compound	space group	system	functional	remark	formation enthalpy [eV/atom]	observed
tetragonal ordered Ta2Se0.5S0.5	P4mm	-	PET-MAD-S 1.6 (machine-learned potential)	-	-0.62	-
monoclinic HfZrTiMoSi8	P2	-	PBE	-	-0.50	-
NbW3S4Se4	-	2D form	PBEsol	-	-0.80	-
C40 TaSi2	P6422	-	SevenNet-0 (machine-learned potential)	-	-0.48	formation enthalpy = -28.5 kcal/mol, or -0.412 eV/atom (hexagonal, 298 K)
rhombohedral GeBi2Te4	R3m	-	LDA	doubtful: it includes the strain energy of another functional's geometry	-0.12	GeBi2Te4 (R-3m): formation enthalpy = -114 kJ/mol
monoclinic Fe6Ni2AsP3	Pm	-	PBEsol	-	-0.49	-
ordered Mo0.25W0.75S2	-	2D form	optB86b-vdW	doubtful: it includes the strain energy of another functional's geometry	-0.93	-
ZnGeN2	R3m	-	PBE+D3	doubtful: it includes the strain energy of another functional's geometry	-0.07	-
trigonal NbSSe	P-3m1	2D form, 1 layer	PET-MAD-S 1.6 (machine-learned potential)	doubtful: it includes the strain energy of another functional's geometry	-1.07	-
NbWO4	P21/c	-	PBEsol	doubtful: it includes the strain energy of another functional's geometry	-1.99	-
MgHg2Te3	I-4m2	-	MACE-MPA-0 (machine-learned potential)	-	-0.41	-
monoclinic Al5In3Ga2As10	Pm	-	PET-OMAD-S+D3(BJ) (machine-learned potential)	-	-0.26	-
tetragonal lanthanum tantalate	I-4m2	-	MACE-MPA-0 (machine-learned potential)	-	-3.33	-
rhombohedral MgZnSn2O6	R3	-	r2SCAN	-	-2.02	-
orthorhombic FeCoSeTe	Pmm2	2D form, 1 layer	rev-vdW-DF2	-	-0.09	-
Sn3PbS2Se2	-	2D form	WC	doubtful: it includes the strain energy of another functional's geometry	-0.38	-
cubic ordered Zn0.25Cd0.75O	P-43m	-	PBE	-	-1.08	-
rhombohedral HfZrCN	R3m	-	r2SCAN	-	-1.57	-
hexagonal RbPb2AsBr2	P-6m2	-	LDA	doubtful: it includes the strain energy of another functional's geometry	-0.91	-
orthorhombic TaMo	Cmmm	-	PBEsol	doubtful: it includes the strain energy of another functional's geometry	-0.09	-
rhombohedral Si7C	R3	-	SCAN	doubtful: it includes the strain energy of another functional's geometry	0.31	-
tetragonal Cu2CdTiS4	I-42m	-	PBEsol	-	-0.73	-
GeCrTe3	R-3	sheet, 1 layer	r2SCAN+D3(BJ)	-	-0.23	-
monoclinic SnSi3CGe3	Pm	-	WC	-	0.33	-